Simulation summary

Within r2SCAN meta-GGA, TiCuSn (P6$_{3}$/mmc) is found to have a shortest Cu–Sn bond length of 2.54 Å and a shortest Ti–Cu bond length of 2.94 Å. PtCu2 (I41/amd) was studied in r2SCAN meta-GGA, where its shortest Pt–Cu bond length equals 2.58 Å and its minimum Cu–Cu interatomic distance equals 2.61 Å. TlPbDyBr$_{6}$ (P$\bar{3}$1c) was studied in r²SCAN+rVV10, where its shortest Dy–Br bond length equals 2.79 Å, its shortest Pb–Br bond length equals 3.02 Å and its shortest Tl–Br bond length equals 3.27 Å. Within r2SCAN meta-GGA, Li$_{2}$CdPb (F$\bar{4}$3m) is found to have a shortest Li–Cd bond length of 3.00 Å, a minimum Li–Li interatomic distance of 3.00 Å and a shortest Li–Pb bond length of 3.00 Å. Within r2SCAN meta-GGA, LaYPdAg (F$\bar{4}$3m) is found to have a shortest La–Pd bond length of 3.17 Å, a shortest Y–Ag bond length of 3.17 Å and a shortest Y–Pd bond length of 3.17 Å. Tb$_{6}$Ni$_{2}$Ga (Immm) was studied in r2SCAN meta-GGA, where its minimum Ni–Ni interatomic distance equals 2.43 Å, its shortest Tb–Ni bond length equals 2.70 Å and its shortest Tb–Ga bond length equals 2.99 Å. Within r²SCAN+rVV10, C$_{12}$H$_{16}$CaCl$_{2}$N$_{4}$O$_{4}$ (C2/c) is found to have a shortest H–Cl bond length of 2.18 Å and a shortest Ca–O bond length of 2.26 Å. Y$_{2}$MnCu$_{3}$Ga$_{4}$ (P$\bar{4}$m2) was studied in r2SCAN meta-GGA, where its shortest Cu–Ga bond length equals 2.38 Å, its shortest Mn–Ga bond length equals 2.51 Å and its shortest Y–Cu bond length equals 3.10 Å. Within r²SCAN+rVV10, KTl$_{2}$CuCl$_{5}$ (Ibam) is found to have a shortest Cu–Cl bond length of 2.24 Å, a shortest Tl–Cl bond length of 3.03 Å and a shortest K–Cl bond length of 3.27 Å. Cu$_{3}$Zn (Pmmn) was studied in r2SCAN meta-GGA, where its minimum Cu–Cu interatomic distance equals 2.54 Å and its shortest Cu–Zn bond length equals 2.56 Å. Ca$_{6}$Pd$_{5}$Pt (Cmmm) was studied in r2SCAN meta-GGA, where its shortest Ca–Pt bond length equals 3.00 Å and its shortest Ca–Pd bond length equals 3.01 Å. Within r2SCAN meta-GGA, RaSr$_{2}$(PO$_{4}$)$_{2}$ (R$\bar{3}$m) is found to have a shortest P–O bond length of 1.54 Å, a shortest Sr–O bond length of 2.64 Å and a shortest Ra–O bond length of 2.75 Å. Within r2SCAN meta-GGA, NaHg$_{3}$F$_{8}$ (Pm$\bar{3}$m) is found to have a shortest Hg–F bond length of 2.36 Å and a shortest Na–F bond length of 2.39 Å. CaPt$_{4}$As$_{6}$ (C2/c) was studied in r2SCAN meta-GGA, where its minimum As–As interatomic distance equals 2.41 Å, its shortest Pt–As bond length equals 2.44 Å and its shortest Ca–Pt bond length equals 2.93 Å. Within r2SCAN meta-GGA, Zr$_{2}$Ir$_{5}$AlB$_{2}$ (P4/mbm) is found to have a shortest Ir–B bond length of 2.24 Å, a shortest Zr–B bond length of 2.62 Å and a shortest Ir–Al bond length of 2.64 Å. C18H12N2O2 (P-1) was studied in r²SCAN+rVV10, where its shortest C–H bond length equals 1.08 Å, its shortest C–N bond length equals 1.32 Å, its minimum C–C interatomic distance equals 1.36 Å and its shortest C–O bond length equals 1.36 Å. Within r2SCAN meta-GGA, BaV$_{2}$O$_{6}$ (P$\bar{3}$1m) is found to have a shortest V–O bond length of 1.86 Å and a shortest Ba–O bond length of 2.72 Å. Within r2SCAN meta-GGA, ScFe$_{2}$Al$_{4}$ (I4/mmm) is found to have a minimum Fe–Fe interatomic distance of 2.51 Å, a minimum Al–Al interatomic distance of 2.58 Å and a shortest Sc–Al bond length of 2.74 Å. Within r2SCAN meta-GGA, Rb$_{2}$CaZn$_{3}$F$_{12}$ (R$\bar{3}$m) is found to have a shortest Zn–F bond length of 1.91 Å, a shortest Ca–F bond length of 2.29 Å and a shortest Rb–F bond length of 2.91 Å. Within r2SCAN meta-GGA, ScCo$_{4}$Al$_{3}$ (P4/mmm) is found to have a shortest Co–Al bond length of 2.48 Å and a shortest Sc–Co bond length of 2.57 Å. C$_{12}$H$_{13}$NO$_{5}$ (P2$_{1}$) was studied in r²SCAN+rVV10, where its shortest H–O bond length equals 0.99 Å, its shortest C–H bond length equals 1.08 Å, its shortest C–O bond length equals 1.21 Å, its shortest C–N bond length equals 1.34 Å and its minimum C–C interatomic distance equals 1.39 Å. Na$_{3}$NdTb$_{2}$S$_{6}$ (C2/m) was studied in r2SCAN meta-GGA, where its shortest Tb–S bond length equals 2.77 Å, its shortest Nd–S bond length equals 2.83 Å and its shortest Na–S bond length equals 2.89 Å. Zr3AsSe3 (I4132) was studied in r2SCAN meta-GGA, where its shortest Zr–As bond length equals 2.64 Å and its shortest Zr–Se bond length equals 2.75 Å. Within r2SCAN meta-GGA, Hf2Zr3In (Pmc21) is found to have a minimum Zr–Zr interatomic distance of 3.03 Å, a shortest Hf–In bond length of 3.10 Å and a shortest Hf–Zr bond length of 3.10 Å. C$_{6}$H$_{8}$Cl$_{8}$N$_{4}$Pt (Pnnm) was studied in r²SCAN+rVV10, where its shortest N–H bond length equals 1.02 Å, its shortest C–H bond length equals 1.07 Å, its shortest C–N bond length equals 1.33 Å, its shortest C–Cl bond length equals 1.67 Å, its shortest H–Cl bond length equals 2.18 Å and its shortest Pt–Cl bond length equals 2.33 Å. Tm4O4(BO3)Cl (P21/c) was studied in r2SCAN meta-GGA, where its shortest B–O bond length equals 1.36 Å, its shortest Tm–O bond length equals 2.16 Å and its shortest Tm–Cl bond length equals 2.81 Å. Ra2AtBrF2 (P4mm) was studied in r²SCAN+rVV10, where its shortest Ra–F bond length equals 2.71 Å, its shortest Br–F bond length equals 3.47 Å and its shortest Ra–At bond length equals 3.70 Å. Li$_{4}$Ba (P6$_{3}$/mmc) was studied in r2SCAN meta-GGA, where its minimum Li–Li interatomic distance equals 2.93 Å and its shortest Li–Ba bond length equals 3.84 Å. MgAgIn2 (R-3m) was studied in r2SCAN meta-GGA, where its shortest Ag–In bond length equals 2.92 Å and its shortest Mg–In bond length equals 3.08 Å. Within r²SCAN+rVV10, SbBO3 (Cc) is found to have a shortest B–O bond length of 1.37 Å and a shortest Sb–O bond length of 1.99 Å. Within r2SCAN meta-GGA, Y$_{3}$PbC (Pm$\bar{3}$m) is found to have a shortest Y–C bond length of 2.45 Å and a shortest Y–Pb bond length of 3.47 Å. Within r2SCAN meta-GGA, Pd$_{2}$Zn (P$\bar{3}$m1) is found to have a shortest Pd–Zn bond length of 2.55 Å and a minimum Pd–Pd interatomic distance of 2.66 Å.